Computed values

Crystal	Space group	Case	Method	Remark	Formation energy [eV]
monoclinic Cd1 Mg4 O6 Zn1	P2/m, monoclinic	neutral O vacancy (site 3 of 4), 24-atom supercell, elemental reference states	r²SCAN+rVV10	doubtful: it includes the strain energy of another functional's geometry	7.43